| Formula | Symmetry | Case | Theory | Remark | Result |
|---|---|---|---|---|---|
| In8 S3 Se3 Te2 | P3m1, No. 156 | - | PET-MAD-S 1.6+D3(BJ) (machine-learned potential) | - | shear modulus (Hill average) 14.94 GPa; Young's modulus (Hill average) 38.17 GPa; elastic constant C11 65.98 GPa; elastic constant C12 22.46 GPa; elastic constant C13 13.19 GPa; elastic constant C33 39.14 GPa |
| Co2 Mg11 | I-43m, No. 217 | - | SevenNet-l3i5 (machine-learned potential) | - | shear modulus (Hill average) 15.92 GPa; Young's modulus (Hill average) 42.82 GPa; elastic constant C11 76.77 GPa; elastic constant C12 30.63 GPa; elastic constant C44 12.37 GPa; Poisson's ratio (Hill average) 0.345 |
| rock-salt ScN | Fm-3m | - | PET-MAD-S 1.6 (machine-learned potential) | - | shear modulus (Hill average) 171.1 GPa; Young's modulus (Hill average) 400.8 GPa; elastic constant C11 425.5 GPa; elastic constant C12 91.80 GPa; elastic constant C44 174.1 GPa; Poisson's ratio (Hill average) 0.171 |
| wurtzite Si0.5Ge0.5 | - | - | PBEsol | - | shear modulus (Hill average) 55.95 GPa; Young's modulus (Hill average) 136.7 GPa; energy relative to the Cm structure 21.60 meV/atom; Poisson's ratio (Hill average) 0.222; Vickers hardness (empirical estimate) 8.448 GPa |
| Hf2NP | R-3m | - | PET-OMat-S (machine-learned potential) | - | shear modulus (Hill average) 110.3 GPa; Young's modulus (Hill average) 276.2 GPa; elastic constant C11 310.2 GPa; elastic constant C12 110.9 GPa; elastic constant C13 122.2 GPa; elastic constant C33 339.4 GPa |
| ScAl3B2N6 | P1 | - | PET-MAD-S 1.6+D3(BJ) (machine-learned potential) | - | shear modulus (Hill average) 133.4 GPa; Young's modulus (Hill average) 337.2 GPa; Poisson's ratio (Hill average) 0.263; longitudinal speed of sound in a polycrystal 10.84 km/s; transverse speed of sound in a polycrystal 6.143 km/s; elastic Debye temperature 975.5 K |
| HgZnSeTe | R3m | - | PBE | doubtful | shear modulus (Hill average) 17.29 GPa; Young's modulus (Hill average) 45.70 GPa; elastic constant C11 68.78 GPa; elastic constant C12 31.44 GPa; elastic constant C13 26.65 GPa; elastic constant C33 78.04 GPa |
| NaAgF2 | P4/mmm | - | BLYP | - | shear modulus (Hill average) 18.62 GPa; Young's modulus (Hill average) 50.03 GPa; elastic constant C11 71.88 GPa; elastic constant C12 47.38 GPa; elastic constant C13 39.19 GPa |
| CuAu-ordered Ga0.5Al0.5As | P-4m2, No. 115 | - | MACE-MPA-0 (machine-learned potential) | - | shear modulus (Hill average) 34.14 GPa; Young's modulus (Hill average) 88.73 GPa |
| O4 Si1 Ti1 | F-43m, No. 216 | - | rigid-ion Morse (force field) | - | shear modulus (Hill average) 34.39 GPa; Young's modulus (Hill average) 93.32 GPa; elastic constant C11 132.7 GPa; elastic constant C12 96.51 GPa; elastic constant C44 52.79 GPa |
| N4 Nb2 W1 Zr1 | Cm, No. 8 | - | MACE-MPA-0 (machine-learned potential) | - | shear modulus (Hill average) 118.6 GPa; Young's modulus (Hill average) 313.7 GPa; Poisson's ratio (Hill average) 0.322; longitudinal speed of sound in a polycrystal 6.851 km/s; transverse speed of sound in a polycrystal 3.508 km/s; elastic Debye temperature 524.0 K |
| Mo1 S4 Ti1 | P-6m2, No. 187 | at the lattice parameters of WMoS4 | PBE+D3(BJ) | - | shear modulus (Hill average) 29.79 GPa; Young's modulus (Hill average) 76.17 GPa; elastic constant C11 205.4 GPa; elastic constant C12 67.62 GPa; elastic constant C13 11.73 GPa; elastic constant C33 53.03 GPa |